monoclinic MgIrP in P2_1/c, #14 / GGA-PBEsol / lowest optical phonon frequency at Γ (imaginary shown as negative) 67.18 cm-1
orthorhombic Pb3TeO4I2 in Amm2, #38 / GGA-PBEsol / lowest optical phonon frequency at Γ (imaginary shown as negative) 51.78 cm-1
CuHfP2 in P4/nmm / SevenNet-l3i5 (machine-learned potential) / lowest optical phonon frequency at Γ (imaginary shown as negative) 63.03 cm-1
Co2CuAl4 in I4/mmm / EAM (force field) / lowest optical phonon frequency at Γ (imaginary shown as negative) 85.37 cm-1
monoclinic ordered Hf0.5Zr0.5WC2 in C2/m, #12 / GGA-PBEsol / lowest optical phonon frequency at Γ (imaginary shown as negative) 81.70 cm-1
tetragonal Hf5C4N in I4/m, #87 / GGA-PBEsol / lowest optical phonon frequency at Γ (imaginary shown as negative) 151.7 cm-1
tetragonal RhPdZnGa in P4mm, #99 / SevenNet-l3i5 (machine-learned potential) / lowest optical phonon frequency at Γ (imaginary shown as negative) 80.16 cm-1
MnRh2Sb in I4/mmm / MACE-MPA-0 (machine-learned potential) / lowest optical phonon frequency at Γ (imaginary shown as negative) 91.11 cm-1
tetragonal BaPd2GaSb in P4/nmm, #129 / PET-OMAD-S (machine-learned potential) / lowest optical phonon frequency at Γ (imaginary shown as negative) 19.65 cm-1
ScPtSn in P63mc / GGA-PBEsol / lowest optical phonon frequency at Γ (imaginary shown as negative) 66.66 cm-1
FeIr2Rh in I4/mmm / GGA-PBEsol / lowest optical phonon frequency at Γ (imaginary shown as negative) 143.7 cm-1
orthorhombic NbW2Mo in Immm, #71 / MACE-MPA-0 (machine-learned potential) / lowest optical phonon frequency at Γ (imaginary shown as negative) 154.9 cm-1